First-principles data

At the r2SCAN meta-GGA level, AsPd5 [#12] (remark: metallic, and in good metals electrons carry most of the heat) shows a B/G of 3.65, a longitudinal speed of sound of 4.51 km s⁻¹, a v_t of 2.02 km s⁻¹, an average speed of sound of 2.28 km s⁻¹, a Debye temperature T_D of 275 K and a lower limit of lattice thermal conductivity of 0.78 W m-1 K-1.
At the r²SCAN+U level, MnNd2NiO6 [#14] shows a B/G of 2.08, a longitudinal speed of sound of 6.33 km s⁻¹, a v_t of 3.43 km s⁻¹, an average speed of sound of 3.83 km s⁻¹, a Debye temperature T_D of 505 K and a lower limit of lattice thermal conductivity of 1.4 W m-1 K-1.